Q: What does transition-state theory on optB88-vdW//r²SCAN+rVV10 (no better than guessing on published processes) give for the initial uptake of HfCl4 after the inhibitor benzaldehyde (100 Pa; a full layer wherever it stays) on clean W(110) vs. amorphous SiO$_{2}$ with 4.1 OH/nm² (at 10 Pa precursor) (remark: r2SCAN+rVV10 missed its lab check on sticking probabilities; first steps on ideal surfaces, not a film's selectivity; one patch of a glass that a learned potential made; the limits are for a further step that takes 1 s or no time; the slab has a lower form; this approach missed its lab check on selectivity; uptake on W(110) is rough)?
A: The lower bound on the base-10 logarithm of the uptake rate on W(110) relative to SiO$_{2}$ at 150 °C is -1.7, the lower bound on the base-10 logarithm of the uptake rate on W(110) relative to SiO$_{2}$ at 250 °C is -4.8, the lower bound on the base-10 logarithm of the uptake rate on W(110) relative to SiO$_{2}$ at 350 °C is -6.8, the upper limit of log10 of the uptake rate on W(110) over that on SiO$_{2}$ at 150 °C is 0.0, the upper limit of log10 of the uptake rate on W(110) over that on SiO$_{2}$ at 250 °C is 0.0 and the upper limit of log10 of the uptake rate on W(110) over that on SiO$_{2}$ at 350 °C is 0.1.